Simulation summary

* CaPd₃Au (No. 74), neutral Pd vacancy defect (next to 2 Au, 1 Ca and 6 Pd), 30 atoms per supercell: HSE06 hybrid DFT density of states within about 0.4 eV of the Fermi level 0.334 states/eV per atom
* Co₄Pd₂Ni (No. 160), Ir on the Co site (next to 9 Co and 3 Ni), Ir doping level: 6.25%: DFT (PBEsol) density of states within about 0.4 eV of the Fermi level 1.187 states/eV per atom, spin polarisation near the Fermi level -56.14 %, net spin moment of the cell 31.5 μB, largest spin moment on one atom 1.877 μB
* ZrTi3PdAu (I4/mmm): r2SCAN meta-GGA density of states within about 0.4 eV of the Fermi level 0.737 states/eV per atom, shear modulus (Hill average) 36.60 GPa, Young's modulus (Hill average) 100.8 GPa, energy of mixing from Zr4PdAu and Ti4PdAu in the P4/mmm structure 35.63 meV/atom, Poisson's ratio (Hill average) 0.377, longitudinal speed of sound in a polycrystal 4.679 km/s
* Ba2Pt3 (C2/c): HISS density of states within about 0.4 eV of the Fermi level 0.243 states/eV per atom
* AgCu₂O₄ (No. 2), Cd on the Cu site (site 1 of 2), Cd doping level: 12.5%: r2SCAN meta-GGA density of states within about 0.4 eV of the Fermi level 0.330 states/eV per atom
* Y₂ZrRh₃ (No. 164), Sr on the Y site, 1 out of 12: r2SCAN+SOC density of states within about 0.4 eV of the Fermi level 0.549 states/eV per atom
* Sc₆As₂S (No. 12): r2SCAN+rVV10 density of states within about 0.4 eV of the Fermi level 0.828 states/eV per atom
* MnFe₃Co₃ (No. 42): r2SCAN-L density of states within about 0.4 eV of the Fermi level 0.924 states/eV per atom, spin polarisation near the Fermi level -15.47 %, largest spin moment on one atom 2.611 μB
* Hf₂Mn₃Fe (No. 166): DFT (PBEsol) (remark: doubtful: the average over energy may be far from the value at the Fermi level itself, and can even change the other way) density of states within about 0.4 eV of the Fermi level 1.112 states/eV per atom
* Cu8In3Sn (P3m1), neutral Cu vacancy (site 3 of 4), 36-atom cell: r2SCAN+D3(BJ)-ATM density of states within about 0.4 eV of the Fermi level 0.258 states/eV per atom
* Hf₃S₂SeTe₃ (No. 8), neutral Te vacancy defect (site 3 of 3), 27 atoms per supercell: rVV10 density of states within about 0.4 eV of the Fermi level 0.399 states/eV per atom
* Ni₆InSb (No. 123), neutral antisite Sb on the Ni sublattice (next to 8 Ni and 4 Sb), 32 atoms per supercell: DFT (PBEsol) (remark: doubtful: the average over energy may be far from the value at the Fermi level itself, and can even change the other way) density of states within about 0.4 eV of the Fermi level 0.653 states/eV per atom
* YNi₄In (No. 216): DFT (PBEsol) density of states within about 0.4 eV of the Fermi level 0.784 states/eV per atom
* Ba₂LaZrO₆ (No. 12), neutral Ba vacancy defect, 30 atoms per supercell: HSE12s (remark: doubtful: the cells may differ in a second way, such as a distortion that only some of them made, so their differences needn't come from the stated change) density of states within about 0.4 eV of the Fermi level 0.652 states/eV per atom
* L12 TiIr3 (Pm-3m): AM05 density of states within about 0.4 eV of the Fermi level 0.738 states/eV per atom
* Li2NiO6I (R3), neutral Ni vacancy, 40-atom cell: r2SCAN meta-GGA density of states within about 0.4 eV of the Fermi level 0.182 states/eV per atom, net spin moment of the cell 0.000 μB, largest spin moment on one atom 0.000 μB
* Ta4VC5 (I4/mmm): HSE06 hybrid DFT density of states within about 0.4 eV of the Fermi level 0.335 states/eV per atom
* CaRu₂BSi₂ (No. 123): BEEF-vdW density of states within about 0.4 eV of the Fermi level 0.340 states/eV per atom
* La₄O (No. 166), Ba on the La site (12-fold site), 1 out of 28: SOGGA density of states within about 0.4 eV of the Fermi level 1.037 states/eV per atom
* Co3PdNi4 (Pmm2), Mn substituting for Co (next to 6 Co, 2 Ni and 4 Pd), 1 in 12: DFT (PBEsol) density of states within about 0.4 eV of the Fermi level 1.229 states/eV per atom, spin polarisation near the Fermi level -58.13 %, net spin moment of the cell 33.1 μB, largest spin moment on one atom 3.088 μB
* ordered Sn₀.₅Ge₀.₂₅Si₀.₂₅ (No. 6), Sb on the Sn site (site 4 of 6), 1 out of 12: DFT (PBEsol) density of states within about 0.4 eV of the Fermi level 0.189 states/eV per atom
* ScPtGa (No. 157): OFR2 density of states within about 0.4 eV of the Fermi level 0.574 states/eV per atom
* Sn4Ge3Si3 (Cm), Bi substituting for Ge (site 1 of 3), 1 in 9: optPBE-vdW density of states within about 0.4 eV of the Fermi level 0.197 states/eV per atom
* Y₂Pd₆PS₇ (No. 8), two solute atoms near each other: optB88-vdW density of states within about 0.4 eV of the Fermi level 0.252 states/eV per atom
* Nb₆CN₂ (No. 149): DFT (PBEsol) density of states within about 0.4 eV of the Fermi level 0.365 states/eV per atom
* MnFe2Si (Fm-3m), Cr substituting for Si, 1 in 8: r2SCAN meta-GGA (remark: doubtful) density of states within about 0.4 eV of the Fermi level 0.644 states/eV per atom, spin polarisation near the Fermi level 77.41 %, net spin moment of the cell 26 μB, largest spin moment on one atom 3.068 μB
* Sr2ZrAlO6 (Fm-3m), Hf substituting for Zr, 1 in 4: r2SCAN meta-GGA density of states within about 0.4 eV of the Fermi level 0.481 states/eV per atom
* Ba₂CaPd₃Bi₄ (No. 115), neutral Bi vacancy defect (site 3 of 3), 30 atoms per supercell: HSE06 hybrid DFT density of states within about 0.4 eV of the Fermi level 0.401 states/eV per atom
* Hf3TaS7Se (P3m1), Cl substituting for S (site 4 of 7), 1 in 28: optB88-vdW (remark: doubtful: the average over energy may be far from the value at the Fermi level itself, and can even change the other way) density of states within about 0.4 eV of the Fermi level 0.173 states/eV per atom
* Mn3PtNi4 (Cmmm): r2SCAN meta-GGA density of states within about 0.4 eV of the Fermi level 0.688 states/eV per atom, spin polarisation near the Fermi level -27.69 %, largest spin moment on one atom 3.814 μB
* Sc3CAs (Cmcm), La substituting for Sc (14-fold site), 5.56% La: DFT (PBEsol) density of states within about 0.4 eV of the Fermi level 0.771 states/eV per atom
* Ba₃FeSb₂O₆ (No. 164), neutral Sb vacancy defect, 36 atoms per supercell: r2SCAN meta-GGA (remark: not the ground state) density of states within about 0.4 eV of the Fermi level 0.267 states/eV per atom, spin polarisation near the Fermi level -28.83 %, net spin moment of the cell 11.04 μB, largest spin moment on one atom 3.550 μB